At the ωB97X-D3(BJ) level, the homogeneous gas reaction in which GeH$_3$CH$_3$ and Al(CH$_3$)$_3$ swap ligands to yield GeH$_2$(CH$_3$)$_2$ and AlH(CH$_3$)$_2$ shows a length of the reacting Ge–H bond in the first reactant of 1.54 Å, a MBO(Ge–H) for the reacting bond in the first reactant of 0.96, a net charge on the Ge atom in reactant 1 by Hirshfeld partitioning of 0.28 e, an Al–C bond length (reacting bond, second reactant) of 1.96 Å, a Mayer bond order of the second reactant's reacting aluminum–carbon bond of 1.05 and a Hirshfeld charge of the aluminum atom in the second reactant of 0.59 e.
At the B3LYP-D4/C-PCM level, the transition state in the aqueous oxidation of the Ge-H bond of GeH2(GeH3)-H (a cluster model of germanium) by peracetic acid with HF (3 further explicit waters, etchant at 1 mol/L, its parts already together, one-step oxidation; at this point: Ge-O forms, H-O forms, Ge-H breaks, O-O breaks and 2 H transfers) shows a d(Ge–H) for the bond to the leaving group of 1.635 Å, an imaginary-mode frequency ν$_i$ (magnitude) of 806 cm^-1, a germanium–oxygen separation along the forming bond of 2.977 Å and an angle between the forming bond and the leaving-group bond of 11 deg.